Formula	Space group	Method	Remark	Enthalpy of mixing ΔH_mix with respect to pure Fm-3m rhodium and Fm-3m ruthenium [meV atom⁻¹]
RuRh	P4/mmm	DFT (PBEsol)	doubtful	-5.970